Computed values

WC gives monoclinic Hg2Cd2SiGeSe8 (C2) a formation enthalpy of -0.4 eV atom⁻¹.
r2SCAN+D3(BJ) predicts that orthorhombic W2Nb4TaZrS16 (Amm2) has a density of states N(E) averaged over approximately EF ± 0.4 eV of 0.459 states/eV per atom and a mixing energy relative to TaNb2WS8 and ZrNb2WS8 in the Pmm2 structure of 0.177 meV/atom.